Computed values

| Compound | Space group | System | Theory | Remark | Result |
|---|---|---|---|---|---|
| Hg2Cd4Se5Te | P3m1, trigonal | - | Stillinger-Weber (force field) | - | G_Hill 24.32 GPa; polycrystalline Young's modulus (Hill) 62.78 GPa; elastic stiffness c11 82.49 GPa; elastic stiffness c12 33.68 GPa; elastic stiffness c13 31.88 GPa; elastic stiffness c33 90.64 GPa |
| MoPt2Si3 | Pmc21 | -2.25% uniaxial strain along [001] | PET-OMat-S (machine-learned potential) | - | elastic strain energy 5.564 meV/atom; uniaxial stress (tension positive) -5.483 GPa |
| LaYO3 (lanthanum yttrium oxide) | P3m1, trigonal | +1.5% (10-10) biaxial strain | HSE06@PBE | - | calculated VBM–CBM gap 5.87 eV |
| ZnGeNAs | P3m1, trigonal | - | DFT-PBE | - | cell length a 3.548 angstrom; c 6.356 angstrom; density 5.438 g/cm3; average nearest-neighbour interatomic distance 2.144 angstrom; shortest As–neighbor distance in the first coordination shell 2.425 angstrom; maximum first-shell As–neighbour separation r_max 2.505 angstrom |
| CuZn | R-3m, rhombohedral | +0.75% (0001) biaxial strain | DFT-PBE | - | density of states within about 0.2 eV of the Fermi energy 0.275 states/eV per atom; average of the two in-plane principal stresses (tension taken as positive) 1.683 GPa |
| NbCrCN | P3m1, trigonal | - | MACE-MPA-0 (machine-learned potential) | without LO-TO splitting | maximum zone-center phonon frequency (no LO-TO splitting) 440 cm⁻¹ |
| Sr3HfZr2O9 | P4/mmm | -1% uniaxial strain along [001] | DFT-r2SCAN | - | mean atomic volume 14.1 Å^3/atom |
| CuGe2SnO5 | P3m1, trigonal | - | r2SCAN+rVV10 | doubtful: it includes the strain energy of another functional's geometry | formation energy -1.07 eV/atom |